Simulation summary

* amorphous In2O3, O atom (bonded to 4 In at 2.15 to 2.38 Å), defect-free, quenched sample 4: r²SCAN with semicore states (remark: such values missed their lab check; a learned potential made the glass) ¹⁷O quadrupolar coupling constant C_Q -2.75 MHz
* O3 adsorbed on the amorphous InGaZnO4 surface carrying 6.9 OH per square nanometre, coverage 0.86 per nm², intact: HSE06-D3//r²SCAN+rVV10 (remark: not checked against measurements; one small patch, and a learned potential made the glass; the surface is metastable, as it has a lower form; a bond of the surface opens) adsorbate binding energy E_b (more negative = stronger binding) -0.69 eV
* Br adsorbed on clean Cu(110), coverage 5.6 nm⁻², removal of one surface atom as Cu(g), 0.72 nm² cell: RPBE//r²SCAN+rVV10 (remark: not checked against measurements; an upper bound) energy cost of removal at the easiest site found, with any ligands abstracted from the surface 3.45 eV
* an antiparallel bilayer of HfSe2 midway between AbC AcB and AbC BaC stacking, sites lettered from the bottom, anions in capitals: rev-vdW-DF2 (remark: not checked against measurements; sensitive to the choice of valence shells) stacking energy ΔE_stack relative to the AbC AcB registry 13.09 meV per unit cell, vertical separation between the closest atomic planes of neighboring layers 3.202 Å
* gaseous GaMeI, name: iodo(methyl)gallium: binary-encounter-Bethe (BEB) theory on Hartree-Fock orbitals with an ωB97M-V threshold (remark: not checked against measurements) peak electron-impact TICS 11.6 Å², peak position of the electron-impact ionization cross section 60 eV
* pseudomorphic Zn on V(110), 3 monolayers: r²SCAN+rVV10 (remark: the slab's magnetism may be an artefact) electron work function 4.51 eV, nearest-neighbor distance from the first layer to substrate V 2.63 Å, net atomic charge from Bader analysis, per first-layer atom -0.24 e, surface-layer spin moment per atom, magnitude, from Hirshfeld analysis 0.00 Bohr magnetons
* reactant complex of the gas-phase reaction Al(CH3CH(CH3)O)(CH3)2 + Si(OH)(CH3)(OSiH3)2 → Al(OSi(CH3)(OSiH3)2)(CH3)2 + CH3CH(CH3)OH, singlet; second reactant: a molecular model of a silanol beside a methyl; surface modeled: a low-k organosilicate: ωB97X-D3(BJ) distance between the H and O atoms that become bonded in the reaction 1.64 Å, Mayer bond order (MBO) of the H–O bond created during the reaction 0.13
* Al-terminated L12 Al3Sc(100) with one adsorbed C atom per cell, 134 Å² surface cell: PBEsol + Boltzmann transport (remark: the same calculation in r2SCAN missed its lab check on pure metals) 1 − p, with p the Fuchs specularity parameter (0 for specular reflection) 0.552, thickness-normalized surface resistivity contribution, Δρ·t per surface, thick film 14.69 μΩ cm nm, per-defect diffuse scattering cross section 71.2 Å², Δ(ρt)/n_d with n_d in nm⁻² (clean surface as reference) 18.96 μΩ cm nm
* GaN, As_Ga center, neutral: PBEsol (partly with r²SCAN force constants) + T-matrix (remark: not checked against measurements) resonant frequency of phonon–defect scattering 3.1 THz
* the aqueous cleavage of the Si-H bond of Si(SiH3)2(OH)-H (a cluster model of silicon) by HF, 3 further explicit waters, etchant at 1 mol/L, associative path: ωB97M-V/SMD//B3LYP-D4 (remark: this method missed its lab check) Gibbs free energy of association of the separated reactants into the reactant complex at 25 °C 20.3 kJ/mol, ΔG of the adduct intermediate with respect to the separate reactants at 25 °C 59.3 kJ/mol, G(TS2) − G(separated reactants) for the Si–H bond-breaking and H-transfer step at 25 °C 65.5 kJ/mol, ΔG_PC relative to isolated reactants (T = 25 °C) -68.9 kJ/mol
* diamond cubic Si in Fd-3m, N on Si's site next to interstitial C, charge +1: r2SCAN (remark: such values missed their lab check; one k-point can split like atoms by about 0.3 eV; the frozen core may make Si's shifts 10 to 20% too large) initial-state Si 2p core-level binding energy shift relative to the pristine crystal for an atom 3.8 Å from the defect center (higher value of 2 inequivalent site types at that distance) 0.53 eV, initial-state Si 2p core-level shift ΔE_B with respect to the perfect crystal for the atom at 4.7 Å from the defect centre 0.27 eV, initial-state contribution to the Si 2p XPS binding-energy shift from the pristine crystal, averaged over 2 atoms 4.8 Å from the defect centre 0.16 eV, initial-state contribution to the Si 2p XPS binding-energy shift from the pristine crystal, averaged over 2 atoms 5.0 Å from the defect centre 0.23 eV
* Mo native oxide, modeled as a-MoO3 with 4.1 OH/nm², HfCl4 adsorbed on a full inhibitor layer of 3-hexyne (bound by hexyne + H* → C6H11*; 2.7 per nm²), less one molecule per cell,, 1.46 nm² cell: transition-state theory on r²SCAN+rVV10 (remark: not checked against measurements; one patch of a glass that a learned potential made; with estimated vibrations) Arrhenius activation energy of molecular desorption at 250 °C 1.09 eV, log10(A_des / s⁻¹) for molecular desorption at 250 °C 17.8, base-10 logarithm of the rate constant for desorption of the intact molecule in s⁻¹ at 150 °C 4.8, base-10 logarithm of the rate constant for desorption of the intact molecule in s⁻¹ at 250 °C 7.3, base-10 logarithm of the rate constant for desorption of the intact molecule in s⁻¹ at 350 °C 9.0
* substrate-free HfO2 film 8 cation layers thick, cut parallel to the (100) plane of the tetragonal P42/nmc crystal, indexed on a 3.6 × 3.6 × 5.2 Å cell, with 3 × (O added as a peroxide) on each face per 37 Å² cell: LDA on r²SCAN+rVV10 geometries (remark: not checked against measurements; it may have no barrier to the lower form; only metastable) surface energy per unit area (mean of both faces, relative to the crystal and free O2 at 0 K) 1.9 J/m², energy measured from the monoclinic (P21/c) bulk and a reservoir of free O2 at 0 K 663.0 meV per cation, magnitude of the vacuum-level offset between the two faces 0.36 eV
* the reaction CCOH* → CCO* + H* on Ru(10-11): harmonic transition-state theory on rev-vdW-DF2 (remark: this method missed its lab check on barriers) decadic logarithm of the forward rate coefficient in s⁻¹ at 200 °C 4.1, decadic logarithm of the forward rate coefficient in s⁻¹ at 300 °C 5.6, decadic logarithm of the forward rate coefficient in s⁻¹ at 400 °C 6.8, log10 of the reverse rate coefficient in s⁻¹ per surface site at 300 °C, for unit coverages of the reacting species -1.6
* Al(dmap)(CH3)2 adsorbed on Ni(111), dmap: 1-dimethylamino-2-propoxide: RPBE//rev-vdW-DF2 (remark: the same calculation in rev-vdW-DF2 missed its lab check) adsorption energy ΔE_ads (exothermic negative) 0.41 eV, E_form (ref. Al(s), CH4(g), H2O(g), NH3(g), H2(g)) 6.22 eV
* unsupported 3-cation-layer slab model of the rutile (P42/mnm) TiO2 (100) surface, bare: r²SCAN+rVV10 (remark: the same calculation in HSE06 missed its lab check; the k-mesh can miss a band edge) ionization energy from the bulk VBM averaged over both surfaces 7.79 eV
* gaseous Se(NH2), name: amidoselenium: ωB97M-V//ωB97X-D3(BJ) weight of Se-centered 4p orbitals in the relaxed anion's excess-electron orbital 87 %, weight of N-centered 2p orbitals in the relaxed anion's excess-electron orbital 10 %, r_rms (added-electron orbital, anion at its optimized geometry) 1.6 Å
* NV in No. 187, Co in solid solution, rich limits set by the pure elements or spontaneous vacancies, ignoring other compounds: PBEsol on r²SCAN geometries (remark: the same calculation in r2SCAN missed its lab check) activation energy for V-vacancy-mediated diffusion at equilibrium under V-rich conditions, referenced to the most stable site 6.93 eV, activation energy for V-vacancy-mediated diffusion at equilibrium under N-rich conditions, referenced to the most stable site 4.17 eV
* hydrogenated amorphous silicon carbonitride (SiCN:H) with 21% H (modelled as Si46N32C26H28), reaction Si-C + NH3 → Si-NH2 + H-C of one molecule with one Si-C bond, at one 1.91 Å bond picked as typical, with the attacked Si bonded to 2 N and 2 C, and the leaving C to 4 Si at angles of 98°, 118° and 137° to the bond: rev-vdW-DF2 on r²SCAN+rVV10 geometries (remark: barely checked against measurements; the glass is a bond-switching model; this glass's gap and easiest reactions may be those of defects; probably about 0.2 eV too low, to judge by coupled cluster on molecules) transition-state energy relative to the gas-phase molecule and pristine glass 2.42 eV, activation barrier ΔE‡ referenced to the molecule's most stable precursor state at the bond 2.89 eV
* Mo(110) with 3.6×10¹⁴ cm⁻² F adsorbed on the terrace, etch step *MoO + *F → MoOF(g) (the Mo is an adatom, and takes F from the terrace), 1.12 nm² cell: rev-vdW-DF2//r²SCAN+rVV10 (remark: not checked against measurements) energy change of the surface reaction up to the adsorbed products, without desorption -0.28 eV, E_rxn to the adsorbed product (lowest-energy configuration found) -0.60 eV
* gaseous Mo(CNMe), name: (methyl isocyanide)molybdenum: ωB97X-D3(BJ) (remark: a ground state's spin is unsure) center-to-ligand Mo-C separation 1.919 Å
* amorphous Si3N4 surface with 4.3 NH2 nm⁻² and 4.3 NH nm⁻², reaction [CHO2]* + Mo(CO)6 → [CHO2]Mo(CO)5* + CO at a full inhibitor layer of HCOOH (bound by HCOOH + NH2* → CHO2* + NH3; 4.3 per nm²), 1.16 nm² cell: rev-vdW-DF2//r²SCAN+rVV10 (remark: not checked against measurements; its edge-sharing tetrahedra may be unusually reactive; one patch of a glass that a learned potential made; the slab has a lower form) reaction energy with the products still adsorbed, referenced to the separated reactants 0.39 eV
* Mg/O co-substituted zinc-blende GaN with cation-site Mg and anion-site O fractions of 4.17% and 4.17% respectively, stress-free, one quasi-random Ga46Mg2N46O2 cell: HSE06 on r²SCAN+rVV10 geometries (remark: this method missed its lab check) calculated bandgap energy (counting any defect levels) 3.0 eV
* adsorbate-free W (110) facet, surface W atom (bonded to 10 W, and to N of the adsorbate; 0.1 Å above the adsorbate-free surface's top heavy atom; one of 2 alike) beside intact adsorbed imidazole, coverage 0.88 per nm²: r²SCAN on r²SCAN+rVV10 geometries ground-state Bader charge of W 0.31 e, atoms-in-molecules (AIM) charge on W with the core vacancy present and its charge counted -0.26 e, peak-to-peak variation of the initial-state tungsten 4f7/2 shift among like atoms 0.06 eV